DFT results

Crystal	Case	Method	Remark	Ionisation energy (face with the higher vacuum level before doping) [eV]	Ionisation energy (face with the lower vacuum level before doping) [eV]	Electron affinity (face with the higher vacuum level before doping) [eV]	Electron affinity (face with the lower vacuum level before doping) [eV]	Calculated band gap (counting any surface states) [eV]
a free-standing (101) film of 6 cation layers cut from tetragonal (P42/nmc) Hf0.5Zr0.5O2	indexed on a 3.6 × 3.6 × 5.2 Å cell, Hf and Zr in alternate planes, with 2 H2O taken up on each face, doped with 2 N for O and 1 O vacancy per 45 Å² cell, dopants in the outermost cation layer at the face with the higher vacuum level before doping	r2SCAN+rVV10	not checked against measurements; sensitive to the arrangement of H; the k-mesh can miss a band edge	5.47	5.81	1.76	2.10	3.71